Task: estimate the DD-RSH-CAM result for an I-for-Se substitution in rock-salt PbSe (Fm-3m) (remark: a further charge may be stable; this method missed its lab check).
Answer: highest stable charge state 1 e and lowest stable defect charge state 0.00 e

Task: estimate the PBEsol on HSE06 geometries result for a vanadium-for-La substitution in A-La2O3 (charge +1, spin 1/2, about Cs symmetry, nucleus: La with 7 O at 2.33 to 2.72 Å, 3.4 Å from the atom with the most spin, mean of 2 alike).
Answer: net spin within the atom's Voronoi cell 0.002 electrons

Q: What does r2SCAN give for an O vacancy near the HfO2/SiO2/Si0.75Ge0.25(001) interface (Si0.75Ge0.25 strained to Si) (0.7 Å into the amorphous SiO2 from interface 1, the upper (001) face of Si0.75Ge0.25 against SiO2, total charge 0, reaction: Si-Si + HF → Si-F + H-Si) (remark: one path at one site in one model; not checked against measurements)?
A: The ΔEIS vs. neutral site + HF(g) is -0.31 eV and the ETS − E(site⁰) − E(HF, gas) is 0.79 eV.

Task: estimate the r2SCAN result for InSb (F-43m) (shear plane (111), shear direction [-1-12], remaining stresses zero).
Answer: ΔV/V0 at shear strain γ = 1.4% 0.0 %, ΔV/V0 at shear strain γ = 3.5% 0.0 %, ΔV/V0 at shear strain γ = 7% -0.1 %, ΔV/V0 at shear strain γ = 10.5% -0.2 %, ΔV/V0 at shear strain γ = 14% -0.3 % and ΔV/V0 at shear strain γ = 17.5% -0.4 %

Task: estimate the HSE06 result for a Re-for-Ga substitution in α-Ga2O3 (R-3c) (remark: a further charge may be stable).
Answer: highest stable charge state 4 e and lowest stable defect charge state 0.00 e

Task: estimate the RPBE result for one Pd atom adsorbed on O-covered TiN(111) (1 ML O at the positions of the next N plane) (remark: the same calculation in r2SCAN+rVV10 missed its lab check on barriers; an idealized termination).
Answer: lowest-barrier direction's hop activation energy 0.106 eV

Q: What does HISS give for P on In's site near the interface of Al2O3 on In-terminated InP(001) (0.4 Å into the InP from interface 1, the upper cation-terminated (001) face of InP against Al2O3, at a site bonded to 3 O + 2 P) (remark: one site in one model; a charge may be bound only by the small cell; the same calculation in HSE06 missed its lab check)?
A: The spacing of the (q/q−1) and (q+1/q) charge transition levels, U_eff = ε(q/q−1) − ε(q+1/q), at q = 0 is 1.51 eV and the spacing of the (q/q−1) and (q+1/q) charge transition levels, U_eff = ε(q/q−1) − ε(q+1/q), at q = -1 is -0.38 eV.

Task: estimate the ωB97M-V//ωB97X-D3(BJ) result for the gas-phase abstraction Cu(P(CH3)3)Cp + H → Cu(P(CH2)(CH3)2)Cp + H2.
Answer: Eckart tunneling correction factor for the highest transition state at 100 °C 5, Eckart tunneling correction factor for the highest transition state at 200 °C 2.6, Eckart tunneling correction factor for the highest transition state at 300 °C 1.9 and Eckart tunneling correction factor for the highest transition state at 400 °C 1.6

Q: What does HSE06 on r2SCAN+rVV10 geometries give for Ba-doped polar orthorhombic Hf0.5Zr0.5O2 (Pca2₁) with Ba on 6.25% of cation sites and charge-compensating vacancies on 3.12% of O sites ((111) film, -2% biaxial strain, one Hf15Zr15Ba2O62 SQS) (remark: not checked against measurements)?
A: The computed Eg (counting any defect levels) is 5.37 eV.

Q: What does RPBE//r2SCAN+rVV10 give for the reaction O-Ti(C5H5)(NMe2)2* + O3 → O-Ti(NMe2)2(C5H5O3)* (oxidant's insertion; following O-H* + TiCp(NMe2)3 → O-Ti(C5H5)(NMe2)2* + HNMe2; the grafted Ti is bonded to one O of the surface) on SiO2(101) surface (α-cristobalite) bearing 4.9 OH/nm² as single silanols (cell cross-section 1.63 nm² parallel to the surface) (remark: not checked against measurements; a higher saddle may lie on the way; an electron probably moves on adsorption; one determinant describes ozone poorly; the surface has already gained unpaired spins)?
A: The forward reaction barrier from the adsorbed state is 0.92 eV.

Q: What does ωB97M-V/SMD//B3LYP-D4 give for the aqueous cleavage of the Ti-O bond of Ti(OH)3-OTi(OH)3 (a cluster model of TiO2) by H3PO4 (no further explicit waters, etchant at 1 mol/L, a path on which the metal first binds the new group) (remark: this method missed its lab check; includes the metal's uptake of water; the metal may hold too few waters; forms with a further bridge, which can be much lower, were left out)?
A: The complexation free energy at 25 °C (reactant complex minus separated reactants) is -10.6 kJ mol⁻¹, the G_rel of the 1st TS (forming Ti–O bond, 25 °C, zero at separated reactants) is -5.0 kJ mol⁻¹, the relative free energy ΔG of IM1 at 25 °C (bond still intact, new ligand other than water at the metal centre, separated reactants taken as zero) is -31.5 kJ mol⁻¹, the ΔG of TS2 vs. separated reactants (Ti–O formation, 25 °C) is -23.8 kJ mol⁻¹, the Gibbs free energy of the second intermediate (bond intact, new non-water ligand on the metal) relative to the separated reactants at 25 °C is -39.7 kJ mol⁻¹ and the ΔG‡ for Ti-O bond cleavage via TS3 measured from the separated reactants at 25 °C is 18.8 kJ mol⁻¹.

Q: What does r2SCAN+rVV10 give for the reaction Mo* + 2 CO(g) → Mo(CO)2(g) at the added Mo atom (originally bonded to 4 Mo) on Mo(110) with an adatom (1.75 nm² cell) (remark: not checked against measurements)?
A: The overall reaction energy, normalized per atom removed is 2.21 eV.